Computed values

Bi3 In1 Te4(100) (space group I4/mmm, No. 139), 9.6 Å thin film; r2SCAN; specific surface energy 0.19 J/m2
ordered LaAgSi0.5Sn0.5 (space group P3m1, No. 156); PET-OMAD-S (machine-learned potential); isotropic shear modulus μ (Hill approximation) 34.77 GPa; Young's modulus E in the Hill approximation 90.09 GPa; elastic stiffness c11 131.4 GPa; elastic stiffness c12 67.92 GPa; elastic stiffness c13 50.22 GPa; elastic stiffness c33 85.25 GPa
Ca1 Fe1 Ge2 Ir1 (space group I-4m2, No. 119), substitutional Zn impurity at the Fe site, 1 out of 5; HSE06 (remark: doubtful: it includes the strain energy of another functional's geometry); ΔE_sub 0.33 eV
Ag1 Al3 Ti1 (space group P3m1, No. 156); PBEsol; volume 17.8 Å^3/atom